formula, space group, system, method, remark, unpaired electrons (charge +1), unpaired electrons (charge 0)
ordered Hf0.5Zr0.5O2, "P21, no. 4", "Li interstitial, chemically ordered alloy", r²SCAN, a lower state may be missing, 0.0, 1